DFT results

- monoclinic hafnium oxide (space group No. 14), oxygen vacancy paired with a strontium-on-hafnium substitution (V_{O}–Sr_{Hf}), charge 0, on the O site with 3 Hf at 2.04 to 2.14 Å, atom: Sr with 7 O at 2.27 to 3.09 Å, part of the defect: HSE06 ΔSCF on r2SCAN geometries (remark: such values missed their lab check, which had only other elements) core-level Sr 3d binding-energy shift (relative to Sr on Hf's site at charge -2) 1.55 eV